Computed values

r2SCAN gives TiPt12Zn3 (space group P4/mmm) a total DOS at the Fermi energy calculated with SOC of 0.81 per eV per atom and an atomisation energy per atom including spin-orbit effects of 4.93 eV per atom.
r2SCAN gives Hf4GaP (space group P4/mcc) a total DOS at the Fermi energy calculated with SOC of 0.36 per eV per atom.
r2SCAN predicts that Sc6AgAu5 (space group Cmmm) has a total DOS at the Fermi energy calculated with SOC of 0.67 per eV per atom.
r2SCAN gives MgPt9In2 (space group P4/mmm) a total DOS at the Fermi energy calculated with SOC of 0.77 per eV per atom.